Computed values

formula	system	theory	remark	adiabatic electron affinity (anion is a weakly bound complex of fragments) [eV]	vertical detachment energy of the anion (weakly bound fragments) [eV]
gaseous S(NEt2)2	name: bis(diethylamido)sulfur	ωB97M-V//ωB97X-D3(BJ)	not checked against measurements; the ion is at best metastable	-0.35	2.00